{"compound": "atomic O adsorbed on bare Ir(111)", "system": "coverage 0.98 per nm²", "method": "rev-vdW-DF2", "d_min(O_ads-Ir_surf) [angstrom]": 2.05}